First-principles data

## BiGaCS (R3m), nanosheet, 2L
SCAN results
remark: doubtful
conduction band minimum below the vacuum level: 5.93 eV

## delta-GaSe (P6₃mc), nanosheet, 4L
r2SCAN+D4 results
conduction band minimum below the vacuum level: 3.92 eV
lab value: GaSe (phase not stated): electron affinity = 3.35 eV

## β-Ge₃N₄(0001), 4.6 Å thick layer
DFT-LDA results
conduction band minimum below the vacuum level: 5.84 eV

## ZrGeTe₄(110) (Cmc2₁), 3.8 Å thick layer
GGA-PBEsol results
conduction band minimum below the vacuum level: 3.98 eV

## ordered Ga₀.₂₅Al₀.₇₅As₀.₇₅Sb₀.₂₅(010) (Cm), 8.1 Å thick layer
PBE+D3(BJ) results
conduction band minimum below the vacuum level: 4.20 eV

## ZnSiN₂(112̄0) (R3m), 6.1 Å thick layer
HSE06@PBE results
conduction band minimum below the vacuum level: 3.93 eV

## Cd₃SSeTe(100) (Imm2), 8.9 Å thick layer
LAK results
conduction band minimum below the vacuum level: 4.08 eV

## rutile SnO₂(001), 4.8 Å thick layer
PBE0@PBE results
conduction band minimum below the vacuum level: 5.22 eV
lab value: SnO2 (P42/mnm): electron affinity = 4.8 eV